| Crystal | Space group | Method | Remark | TO phonon frequency at Γ [cm⁻¹] | experiment |
|---|---|---|---|---|---|
| B1 cadmium monoxide | - | rVV10 | - | 239 | zone-centre TO phonon = 270 cm⁻¹ (cubic) |
| perovskite KMgF3 | Pm-3m | revTPSS | the highest polar mode's | 453 | - |
| rock-salt EuTe | Fm-3m | PBE+D3 | - | 122 | zone-centre TO phonon = 102.3 cm⁻¹ (IR measurements) |
| ZnTe | F-43m | r2SCAN+rVV10 | - | 181 | zone-centre TO phonon = 177 cm⁻¹ (300 K) |
| scheelite-type barium molybdate(VI) | No. 88 | GGA-PBEsol | the highest polar mode's | 805 | - |
| AlAs (aluminium arsenide) | - | GGA-PBEsol | - | 353 | zone-centre TO phonon = 361 cm⁻¹ |
| zircon-type scandium(III) phosphate | No. 141 | r2SCAN+rVV10 | the highest polar mode's | 1077 | - |
| 2H-tungsten(IV) selenide | - | B3LYP | it relaxed far from the starting structure; the highest polar mode's | 302 | - |
| rhombohedral CdCl2 (cadmium dichloride) | No. 166 | revPBE+D3 | the highest polar mode's | 200 | - |
| rock salt lead monoselenide | - | revTPSS | - | 54.2 | zone-centre TO phonon = 44 cm⁻¹ (NaCl type, 77 K) |
| B1 magnesium monosulfide | - | optB86b-vdW | - | 237 | zone-centre TO phonon = 237 cm⁻¹ (NaCl type) |
| rock salt europium sulphide | - | PET-OMat, harmonic, on a structure that the potential relaxed and DFT didn't | - | 190 | zone-centre TO phonon = 178 cm⁻¹ (300 K) |
| cubic LiH (lithium hydride) | No. 225 | AM05 | - | 611 | zone-centre TO phonon = 584 cm⁻¹ (table mostly at 300 K) |
| AlSb | F-43m | vdW-DF2 | - | 286 | zone-centre TO phonon = 323 cm⁻¹ |
| NaCl-type argentous fluoride | - | rVV10 | - | 187 | zone-centre TO phonon = 5.1 THz (NaCl structure) |
| fluorite cadmium difluoride | No. 225 | r²SCAN | - | 224 | zone-centre TO phonon = 202 cm⁻¹ (fluorite, single crystal, 295 K) |
| monoclinic ZrS3 (zirconium trisulphide) | No. 11 | RPBE | the highest polar mode's | 524 | - |
| rock-salt LaS | Fm-3m | r²SCAN | - | 258 | - |
| NaCl-type potassium iodide | - | PET-OMAD, harmonic, on a structure that the potential relaxed and DFT didn't | - | 93.1 | zone-centre TO phonon = 103 cm⁻¹ (far-infrared spectroscopy) |
| orthorhombic diantimony trisulfide | - | r2SCAN+rVV10 | the highest polar mode's | 344 | - |
| rock salt rubidium iodide | - | vdW-DF2 | - | 76.7 | zone-centre TO phonon = 77 cm⁻¹ |
| spinel zinc gallium oxide | No. 227 | PBE+D3 | the highest polar mode's | 535 | - |
| tetragonal WOCl4 (tungsten tetrachloride oxide) | No. 79 | HSE | the highest polar mode's | 892 | - |
| SrFe12O19 | P63/mmc | r2SCAN+D3 | D3 may have made this false; the highest polar mode's | 671 | - |